Simulation summary

Q: What does r2SCAN meta-GGA give for CaMgMn2O4 (space group Pmn21)?
A: The net magnetization is 0.00 μ_B/atom.

Q: What does r2SCAN+rVV10 give for AcTe3 (space group Cmcm)?
A: The net magnetization is 0.00 μ_B/atom.

Task: estimate the r2SCAN+rVV10 result for K3InBi2 (space group Ibam).
Answer: net magnetization 0.00 μ_B/atom

Task: estimate the DFT (PBEsol) result for NiGa2 (space group Fm-3m).
Answer: net magnetization 0.00 μ_B/atom